Computed values

With PBE0-D3(BJ)/SMD//B3LYP-D4 with no outer waters and a literature proton hydration energy, we obtain for the aqueous equilibrium [Mo(OH)2(H2O)4]⁺ ⇌ [Mo(OH)3(H2O)3] + H⁺ (remark: the same calculation in ωB97M-V/SMD missed its lab check; the method's mean absolute error on like measurements is 4.1 log units) a −log Ka at 25 °C of 10.0.